DFT results

According to r²SCAN, an O atom (neighbours Ga at 1.93 Å (which has 5 O), Zn at 1.97 Å (4 O), In at 2.18 Å (5 O), In at 2.34 Å (4 O); 4.65 Å from the defect) at an O vacancy holding one H (charge 0; as H on metal; the missing O was bonded to 1 In, 1 Ga and 1 Zn; nearest metals Ga at 1.7 Å, Zn at 1.9 Å, Zn at 2.9 Å, In at 3.1 Å and In at 3.6 Å) in amorphous InGaZnO4 of low density (5.24 g/cm³) (remark: not checked against measurements; a learned potential made the glass; it may ionize in a larger cell) has an A_iso(¹⁷O) of -54.0 MHz, a smallest-magnitude principal value of the ¹⁷O hyperfine tensor of -47.1 MHz, a ¹⁷O hyperfine tensor eigenvalue of second-largest magnitude of -47.2 MHz and a largest-magnitude principal component of the oxygen-17 hyperfine interaction of -67.6 MHz.